Simulation summary

crystal, symmetry, functional, result
tetragonal FePdTeO6, P42nm, r2SCAN+U, magnetisation 0.46 T
orthorhombic BaSr3Pd, Cmc21, r2SCAN+rVV10, magnetisation 0.015 T; spin polarisation at Fermi level -30 %
monoclinic BaMn3O6, C2/m, DFT-r2SCAN, magnetisation 0.39 T; spin polarisation at Fermi level 34 %
VWO4, Cmmm, DFT-r2SCAN, magnetisation 0.40 T; spin polarisation at Fermi level 70 %